[transition-state theory on ωB97M-V//r2SCAN+rVV10] amorphous Si3N4 with 4.3 NH2 and 4.3 NH per nm², reaction N-H* + SiHCl3 → N-SiHCl2* + HCl, 1.16 nm² cell, gas at 10 Pa (remark: r2SCAN+rVV10 missed its lab check on sticking probabilities; includes a surface proton's move; its edge-sharing tetrahedra may be unusually reactive; one patch of a glass that a learned potential made; the slab has a lower form): E_a(from adsorbed state, 250 °C) in the Arrhenius rate law = 0.53 eV, lg(k/s⁻¹) for the reaction starting from the adsorbed state, 250 °C = 7.6
[transition-state theory on rev-vdW-DF2//r2SCAN+rVV10] clean Ru(0001), reaction Ru(EtCp)2 → C14H17Ru* + H* (by C-H scission; Ru(EtCp)2 = bis(ethylcyclopentadienyl)ruthenium) at a full inhibitor layer of butanoic acid (bound by nPrCOOH → C4H7O2* + ½ H2; 6.3 per nm²), 1.57 nm² surface unit cell, gas-phase pressure of 10 Pa (remark: not checked against measurements; a structure isn't fully relaxed; from a constrained structure, not a true saddle; the inhibitors move aside, over an unknown barrier; with estimated vibrations): E_a(from adsorbed state, 250 °C) in the Arrhenius rate law = 4.27 eV, lg(k/s⁻¹) for the reaction starting from the adsorbed state, 250 °C = -28.3, log10 of the reactive sticking probability at 250 °C = -42.8
[transition-state theory on r2SCAN+rVV10] amorphous SiO2 with 4.1 OH per nm², reaction O-H* + HfCp(NMe2)3 → O-Hf(C5H5)(NMe2)2* + HNMe2 (HfCp(NMe2)3 = (cyclopentadienyl)tris(dimethylamido)hafnium) at a full inhibitor layer of benzotriazole (bound by benzotriazole + OH* → C6H4N3* + H2O; 2.1 per nm²), less one molecule per cell,, 1.45 nm² cell, gas at 10 Pa (remark: not checked against measurements; from a constrained structure, not a true saddle; one patch of a glass that a learned potential made; the reference layer relaxed to a lower form; the slab has a lower form; with estimated vibrations): E_a(from adsorbed state, 250 °C) in the Arrhenius rate law = 0.07 eV, base-10 logarithm of the Arrhenius A factor for reaction from the adsorbed precursor state in s⁻¹ at 250 °C = 10.2, lg(k/s⁻¹) for the reaction starting from the adsorbed state, 250 °C = 9.6, log10 of the reverse rate constant in s⁻¹ at 250 °C = 6.4, log10 of the reactive sticking probability at 250 °C = -1.4
[transition-state theory on optB88-vdW//r2SCAN+rVV10] amorphous Al2O3 with 7.2 OH/nm², reaction O-H* + GeH4 → O-GeH3* + H2, 1.11 nm² surface unit cell, gas-phase pressure of 10 Pa (remark: r2SCAN+rVV10 missed its lab check on sticking probabilities; a higher saddle may lie on the way; a lower path may exist; includes a surface proton's move; one patch of a glass that a learned potential made; other bonds change too; the slab has a lower form): E_a(from adsorbed state, 250 °C) in the Arrhenius rate law = 1.58 eV, lg(k/s⁻¹) for the reaction starting from the adsorbed state, 250 °C = -4.4
[transition-state theory on rev-vdW-DF2//r2SCAN+rVV10] amorphous HfO2 with 6.7 OH per nm², reaction [C4H7O2]* + HfCp(NMe2)3 → NMe2* + [C4H7O2]Hf(C5H5)(NMe2)2* (HfCp(NMe2)3 = (cyclopentadienyl)tris(dimethylamido)hafnium) at a full inhibitor layer of butanoic acid (bound by nPrCOOH + OH* → C4H7O2* + H2O; 5.0 per nm²), 1.19 nm² cell, gas at 10 Pa (remark: not checked against measurements; from a constrained structure, not a true saddle; one patch of a glass that a learned potential made; with estimated vibrations): E_a(from adsorbed state, 250 °C) in the Arrhenius rate law = 4.27 eV, lg(k/s⁻¹) for the reaction starting from the adsorbed state, 250 °C = -33.1, log10 of the reactive sticking probability at 250 °C = -47.1
[transition-state theory on rev-vdW-DF2//r2SCAN+rVV10] bare TiN(100), reaction [C4H9N]H* + Ru(EtCp)2 → [C4H9N]Ru(EtCp)* + EtCpH (Ru(EtCp)2 = bis(ethylcyclopentadienyl)ruthenium) at a full inhibitor layer of butylamine (bound by BuNH2 → C4H10N* + ½ H2; 5.6 per nm²), less one molecule per cell,, 1.78 nm² cell, gas at 10 Pa (remark: not checked against measurements; a lower path may exist; from a constrained structure, not a true saddle; with estimated vibrations): E_a(from adsorbed state, 250 °C) in the Arrhenius rate law = 6.31 eV, lg(k/s⁻¹) for the reaction starting from the adsorbed state, 250 °C = -47.3, log10 of the reactive sticking probability at 250 °C = -59.1
[transition-state theory on r2SCAN+rVV10] clean Mo(110), reaction MoCp2H2 → C10H11Mo* + H* (by C-H scission; MoCp2H2 = bis(cyclopentadienyl)dihydridomolybdenum) at a full inhibitor layer of acetylacetone (enol) (bound by Hacac → C5H7O2* + ½ H2; 3.3 per nm²), 1.54 nm² surface unit cell, gas-phase pressure of 10 Pa (remark: not checked against measurements; a higher saddle may lie on the way; with estimated vibrations): E_a(from adsorbed state, 250 °C) in the Arrhenius rate law = 3.52 eV, base-10 logarithm of the Arrhenius A factor for reaction from the adsorbed precursor state in s⁻¹ at 250 °C = 11.9, lg(k/s⁻¹) for the reaction starting from the adsorbed state, 250 °C = -22.1, log10 of the reactive sticking probability at 250 °C = -34.3
[transition-state theory on r2SCAN+rVV10] bare W(110), reaction Hf(MeCp)2Me(OMe) → C14H19HfO* + H* (by C-H scission; Hf(MeCp)2Me(OMe) = methoxo(methyl)bis(methylcyclopentadienyl)hafnium) at a full inhibitor layer of butanal (bound by butanal → C4H7O* + ½ H2; 4.0 per nm²), less one molecule per cell,, 1.48 nm² cell, gas at 10 Pa (remark: not checked against measurements; with estimated vibrations): E_a(from adsorbed state, 250 °C) in the Arrhenius rate law = 0.93 eV, base-10 logarithm of the Arrhenius A factor for reaction from the adsorbed precursor state in s⁻¹ at 250 °C = 10.7, lg(k/s⁻¹) for the reaction starting from the adsorbed state, 250 °C = 1.8, log10 of the reverse rate constant in s⁻¹ at 250 °C = 6.2, log10 of the reactive sticking probability at 250 °C = -7.3